Computed values

According to r²SCAN+U, NdCr19O48 [R3] (remark: 4f moments left out; the magnetic order is undecided) has a highest magnetic moment on any atom of 2.31 μB, a saturation magnetic polarisation J_s of 0.03 T and a min(E_non-FM) − E_FM of -10 meV per magnetic atom.